First-principles data

Calculations on the gas-phase dissociative ionization e⁻ + SiF3(iPr-amd) → SiF2(iPr-amd)⁺ + F + 2 e⁻ (iPr-amd: N,N'-diisopropylacetamidinato) with PBE0-D3(BJ)//ωB97X-D3(BJ) (remark: not checked against measurements) yield a thermochemical threshold at 0 K of 11.26 eV.
With CCSD(T)//ωB97X-D3(BJ), we obtain for the gas-phase dissociative ionization e⁻ + nacnac → CH3NC(CH3)CHC(CH3)NCH2 + H⁺ + 2 e⁻ (parent molecule: the neutral radical of the N,N'-dimethyl-2,4-pentanediiminato ligand) (remark: not checked against measurements) a thermochemical threshold at 0 K of 15.58 eV.
Calculations on the gas-phase dissociative electron attachment e⁻ + Hf(OMe)4(thf) → Hf(OMe)3(thf) + OCH3⁻ (thf: tetrahydrofuran) with ωB97M-V//ωB97X-D3(BJ) (remark: not checked against measurements) yield a thermochemical threshold at 0 K of 3.65 eV.
Calculations on the gas-phase dissociative electron attachment e⁻ + AlMe3(AsH3) → AlMe2(AsH3)⁻ (as loosely held pieces) + CH3 with r2SCAN-D4//ωB97X-D3(BJ) (remark: not checked against measurements; another form is lower in this method) yield a thermochemical threshold at 0 K of 2.70 eV.
With r2SCAN-D4//ωB97X-D3(BJ), we obtain for the gas-phase dissociative ionization e⁻ + NbF5(SMe2) → NbF4(SMe2) + F⁺ + 2 e⁻ (remark: not checked against measurements) a thermochemical threshold at 0 K of 23.14 eV.
With CCSD(T)//ωB97X-D3(BJ), we obtain for the gas-phase dissociative ionization e⁻ + Mo(MeCp)(CO) → Mo(MeCp)⁺ + CO + 2 e⁻ (remark: not checked against measurements; some of this molecule's thresholds have a large triples correction; a ground state's spin is unsure) a thermochemical threshold at 0 K of 7.94 eV.
With B2GP-PLYP-D3(BJ)//ωB97X-D3(BJ), we obtain for the gas-phase dissociative ionization e⁻ + Ga(OH)(Me-amd)2 → Ga(OH)(Me-amd)⁺ + Me-amd + 2 e⁻ (Me-amd: N,N'-dimethylacetamidinato) (remark: not checked against measurements) a thermochemical threshold at 0 K of 9.59 eV.
With PBE0-D3(BJ)//ωB97X-D3(BJ), we obtain for the gas-phase DEA channel TaF4(NiPr2) + e⁻ → TaF4 + NiPr2⁻ (remark: not checked against measurements) a thermochemical threshold at 0 K of 3.06 eV.
Calculations on the gas-phase dissociative ionization e⁻ + InMe2(SMe) → InMe2 + SMe⁺ (rearranged) + 2 e⁻ with PBE0-D3(BJ)//ωB97X-D3(BJ) (remark: not checked against measurements) yield a thermochemical threshold at 0 K of 11.07 eV.
Calculations on the reaction Ru(PF3)5(g) + e⁻ → Ru(PF3)4⁺(g) + PF3(g) + 2e⁻ with ωB97M-V//ωB97X-D3(BJ) (remark: not checked against measurements) yield a thermochemical threshold at 0 K of 9.23 eV.
Calculations on the gas-phase ion-pair formation e⁻ + V(NCO)4 → V(NCO)3⁺ + NCO⁻ + e⁻ with PBE0-D3(BJ)//ωB97X-D3(BJ) (remark: not checked against measurements) yield a thermochemical threshold at 0 K of 8.40 eV.
With B2GP-PLYP-D3(BJ)//ωB97X-D3(BJ), we obtain for the gas-phase dissociative ionization e⁻ + La(OH)(OEt)2 → La(OH)(OEt) + OEt⁺ (rearranged) + 2 e⁻ (remark: not checked against measurements) a thermochemical threshold at 0 K of 10.90 eV.
With CCSD(T)//ωB97X-D3(BJ), we obtain for the gas-phase dissociative ionization e⁻ + PCl2(NHtBu) → PCl(NHtBu)⁺ + Cl + 2 e⁻ (remark: not checked against measurements) a thermochemical threshold at 0 K of 9.97 eV.
With PBE0-D3(BJ)//ωB97X-D3(BJ), we obtain for the gas-phase dissociative electron attachment e⁻ + NbF5(NHMe2) → NbF4(NHMe2)⁻ + F (remark: not checked against measurements; a ground state's spin is unsure) a thermochemical threshold at 0 K of 4.79 eV.
Calculations on the gas-phase dissociative electron attachment e⁻ + NbF5(NHMe2) → NbF5⁻ + HNMe2 with B2GP-PLYP-D3(BJ)//ωB97X-D3(BJ) (remark: not checked against measurements) yield a thermochemical threshold at 0 K of -0.40 eV.
With B2GP-PLYP-D3(BJ)//ωB97X-D3(BJ), we obtain for the gas-phase dissociative ionization e⁻ + Pt(CO)3(NMe3) → Pt(CO)2(NMe3) + CO⁺ + 2 e⁻ (remark: not checked against measurements) a thermochemical threshold at 0 K of 14.80 eV.
With CCSD(T)//ωB97X-D3(BJ), we obtain for the gas-phase dissociative electron attachment e⁻ + InMe2(iBu) → InMe(iBu) + CH3⁻ (remark: not checked against measurements) a thermochemical threshold at 0 K of 2.67 eV.
With B2GP-PLYP-D3(BJ)//ωB97X-D3(BJ), we obtain for the gas-phase ion-pair formation e⁻ + CoCp(CO)(thf) → CoCp(CO)⁻ + THF⁺ + e⁻ (thf: tetrahydrofuran) (remark: not checked against measurements; a ground state's spin is unsure; spin-contaminated) a thermochemical threshold at 0 K of 8.79 eV.
With ωB97M-V//ωB97X-D3(BJ), we obtain for the gas-phase dissociative ionization e⁻ + BCl2(NMe2) → BCl2 + NMe2⁺ (rearranged) + 2 e⁻ (remark: not checked against measurements) a thermochemical threshold at 0 K of 11.18 eV.
Calculations on the gas-phase dissociative ionization e⁻ + Hf(vinyl)(NMe2)3 → Hf(NMe2)3 + C2H3⁺ + 2 e⁻ with r2SCAN-D4//ωB97X-D3(BJ) (remark: not checked against measurements) yield a thermochemical threshold at 0 K of 12.39 eV.
With r2SCAN-D4//ωB97X-D3(BJ), we obtain for the gas-phase dissociative electron attachment e⁻ + GaMe3(py) → GaMe2(py)⁻ + CH3 (py: pyridine) (remark: not checked against measurements; a ground state's spin is unsure) a thermochemical threshold at 0 K of 2.22 eV.
With PBE0-D3(BJ)//ωB97X-D3(BJ), we obtain for the gas-phase dissociative ionization e⁻ + Ti(CH2Ph)Cl3 → TiCl3⁺ + CH2Ph + 2 e⁻ (remark: not checked against measurements) a thermochemical threshold at 0 K of 10.76 eV.
Calculations on electron-impact ion-pair formation from gas-phase Nb(SiH3)F4 giving Nb(SiH3)F3⁺ and F⁻ with CCSD(T)//ωB97X-D3(BJ) (remark: not checked against measurements; a ground state's spin is unsure) yield a thermochemical threshold at 0 K of 9.77 eV.
With PBE0-D3(BJ)//ωB97X-D3(BJ), we obtain for the gas-phase ion-pair formation e⁻ + MnEt(CO)4 → MnEt(CO)3⁻ + CO⁺ + e⁻ (remark: not checked against measurements; the double hybrid and the other functionals disagree) a thermochemical threshold at 0 K of 13.89 eV.